DFT results

| Crystal | Space group | System | Functional | Remark | Activation energy of diffusion at a fixed vacancy concentration [eV] |
|---|---|---|---|---|---|
| Ni2Al3 | P-3m1, no. 164 | vacancy-assisted gold migration, on Ni's site, paired with a vacancy of Ni | PBEsol on r2SCAN geometries | the same calculation in r2SCAN missed its lab check; the whole cell distorts, so it may depend on the cell's size; an upper bound | 2.60 |
| IrAl | Pm-3m, no. 221 | vacancy-assisted titanium migration, on Ir's site, paired with a vacancy of Ir | optB86b-vdW on r2SCAN geometries | the same calculation in r2SCAN missed its lab check; an upper bound | 4.48 |
| Mo3Al | Pm-3n | Au migration by the vacancy mechanism, on Mo's site, paired with a vacancy of Mo | r2SCAN meta-GGA | this method missed its lab check; an upper bound | 2.27 |
| tungsten carbide (WC) | P-6m2, no. 187 | vacancy-assisted calcium migration, on W's site, paired with a vacancy of W | PBEsol on r2SCAN geometries | the same calculation in r2SCAN missed its lab check; may not be converged with the cell's size | 3.01 |
| titanium silicon carbide (Ti3SiC2) | P6_3/mmc, no. 194 | vacancy-assisted vanadium migration, on Si's site, paired with a vacancy of Si | RPBE on r2SCAN geometries | the same calculation in r2SCAN missed its lab check | 0.97 |
| ScAl | Pm-3m, no. 221 | vacancy-assisted iridium migration, on Sc's site, paired with a vacancy of Sc | optB86b-vdW on r2SCAN geometries | the same calculation in r2SCAN missed its lab check; may not be converged with the cell's size | 1.09 |
| niobium diboride (NbB2) | P6/mmm, no. 191 | vacancy-assisted osmium migration, on Nb's site, paired with a vacancy of Nb | RPBE on r2SCAN geometries | the same calculation in r2SCAN missed its lab check | 4.43 |
| tantalum diboride (TaB2) | P6/mmm, no. 191 | vacancy-assisted palladium migration, on Ta's site, paired with a vacancy of Ta | RPBE on r2SCAN geometries | the same calculation in r2SCAN missed its lab check | 4.76 |